Compound	Symmetry	System	Method	Remark	Result	measured
MgSiO3	R3c	-	rigid-ion Morse (force field)	-	bulk modulus B0 208 GPa	MgSiO3 (akimotoite): bulk modulus = 212 GPa (adiabatic)
orthorhombic Au6SnGe	Pmm2	Sb incorporated on the Sn sublattice (Sb_Sn), 1 in every 4 substituted	PET-OMAD-S (machine-learned potential)	-	substitutional energy 0.45 eV	-
tetragonal Li4PH	I41/a	-	PBEsol	-	static dielectric constant ε0 19.6	-
SiO2	-	film, in (001) orientation,, thickness of about 8 Å, with substitution of the outermost Si by Hf	HSE06	-	calculated lowest direct bandgap 2.148 eV	-
MgO	-	(110) slab, 8.8 Å slab	r2SCAN	-	conduction band minimum below the vacuum level 2.19 eV	MgO (Fm-3m): electron affinity = 1 eV
rhombohedral HfZrC2	R-3m	neutral Zr-on-Hf antisite (Zr_Hf), +1% equibiaxial strain in (0001) ∥ cubic {111}, supercell size: 32 atoms, pure elemental reservoirs	PBE	-	E_f 0.10 eV	-
2H-SnS2	P-3m1	sheet, 1 layer	LDA	-	valence band maximum below the vacuum level 6.88 eV	SnS2 (P-3m1): ionisation energy = 6.54 eV
monoclinic TaNbAsP	Pc	(010) slab, 9.6 Å slab	RPBE	doubtful: it includes the strain energy of another functional's geometry	surface energy σ 1.73 J/m2	-
trigonal In3AsSb2	P-3m1	(10-10) slab, 7.1 Å slab	r2SCAN	-	work function φ 4.34 eV	-
monoclinic ZnCdTe2	Pm	-	LAK	doubtful: it includes the strain energy of another functional's geometry	energy of mixing ΔE_mix (reference states: ZnTe and CdTe, both in space group R3m) 13.92 meV atom⁻¹	-
rhombohedral NaLi3Ta4O12	R32	-	SevenNet-0 (machine-learned potential)	-	formation energy per atom -2.71 eV atom⁻¹	-
monoclinic HfZrW2N4O4	Cm	-	BLYP	doubtful: it includes the strain energy of another functional's geometry	formation energy per atom -2.00 eV atom⁻¹	-
orthorhombic Sn2GeSiO8	Cmm2	(100) slab, 9.6 Å slab	SCAN	doubtful: it includes the strain energy of another functional's geometry	surface energy σ 1.34 J/m2	-
monoclinic PtPdGeSi	Pm	Ir incorporated on the Pt sublattice (Ir_Pt) (site 2 of 2), 1 in every 8 substituted	PBEsol	-	substitutional energy -0.01 eV	-
trigonal Mo2SSe3	P3m1	neutral interstitial Li (Li_i), pure-element reservoirs, 24-atom supercell	PBEsol	doubtful: it includes the strain energy of another functional's geometry	E_f -0.48 eV	-
orthorhombic TaWGe2Si2	Amm2	(010) slab, 7.0 Å slab	PBEsol	-	work function φ 4.35 eV	-